Within HSEsol, chalcopyrite silver gallium sulfide is found to have a heat of formation of -0.64 eV atom⁻¹. Experimentally, AgGaS2 (I-42d) has a formation enthalpy of -302.8 kJ/mol, or -0.7846 eV/atom (298 K, EMF).

Within r2SCAN0, rock-salt barium sulfide (space group Fm-3m, #225) is found to have a heat of formation of -2.53 eV atom⁻¹. In experiments on it, the formation enthalpy is -443.5 kJ/mol (NaCl type, 298 K).